{"compound": "Ga₃PAsSb", "space_group": "P1, no. 1", "system": "neutral Cu interstitial (Cuᵢ), 24-atom cell", "method": "DFT-HSE06", "theoretical energy separation between the highest filled and lowest empty states [eV]": 0.000}
{"compound": "Al₅PAsSb₃", "space_group": "R3m, no. 160", "system": "neutral As vacancy (V_As), 40-atom cell", "method": "DFT-PBEsol", "theoretical energy separation between the highest filled and lowest empty states [eV]": 0.000}
{"compound": "Hg₄SSe₂Te", "space_group": "P1, no. 1", "method": "DFT-HSE06", "theoretical energy separation between the highest filled and lowest empty states [eV]": 0.000}
{"compound": "monoclinic AlNbO4", "space_group": "C2/m", "system": "Zr substituting for Al, 1 in 6", "method": "Hartree-Fock", "theoretical energy separation between the highest filled and lowest empty states [eV]": 9.691}
{"compound": "In4GaAlAs6", "space_group": "C222", "system": "Cd substituting for In (site 1 of 2), 1 in 8", "method": "DFT (LDA)", "theoretical energy separation between the highest filled and lowest empty states [eV]": 0.000}
{"compound": "Bi₂SrO₄", "space_group": "R3̄m, no. 166", "system": "Sn substitutional on Bi (Sn_Bi), 1 in 8", "method": "HSE06+D3(BJ)", "theoretical energy separation between the highest filled and lowest empty states [eV]": 0.000}
{"compound": "KSbP₂O₈", "space_group": "R3̄, no. 148", "system": "N substitutional on O (N_O) (4-fold site), 1 in 32", "method": "DFT-HSE06", "theoretical energy separation between the highest filled and lowest empty states [eV]": 2.095, "total magnetic moment per cell [Bohr magnetons]": 1, "maximum spin magnetic moment on a single atom [Bohr magnetons]": 0.562}
{"compound": "Pb2SeTe", "space_group": "P2/m", "system": "I substituting for Se (site 2 of 2), 1 in 6", "method": "DFT-HSE06", "theoretical energy separation between the highest filled and lowest empty states [eV]": 0.000}
{"compound": "Ag₃PSe₄", "space_group": "P4̄3n, no. 218", "system": "neutral P vacancy (V_P), 32-atom cell", "method": "DD-r²SCANH", "remark": "doubtful: the moment doesn't fit the electron count, so bands are partly filled on this k-mesh", "theoretical energy separation between the highest filled and lowest empty states [eV]": 0.000, "total magnetic moment per cell [Bohr magnetons]": 3.5, "maximum spin magnetic moment on a single atom [Bohr magnetons]": 0.414}
{"compound": "Bi₂Sb₂S₃", "space_group": "R3̄m, no. 166", "system": "neutral S on the Sb site (S_Sb), 28-atom cell", "method": "r²SCAN+D3(BJ)", "theoretical energy separation between the highest filled and lowest empty states [eV]": 0.000}
{"compound": "ordered Cd₀.₂Hg₀.₈Te", "space_group": "I4̄, no. 82", "system": "Sb substitutional on Te (Sb_Te) (next to 4 Hg), 1 in 15", "method": "DFT-HSE06", "theoretical energy separation between the highest filled and lowest empty states [eV]": 0.000}
{"compound": "β-GaSe", "space_group": "P63/mmc", "system": "Nb substituting for Se, 1 in 16", "method": "RS-DDH", "theoretical energy separation between the highest filled and lowest empty states [eV]": 0.069, "total magnetic moment per cell [Bohr magnetons]": 1, "maximum spin magnetic moment on a single atom [Bohr magnetons]": 0.742}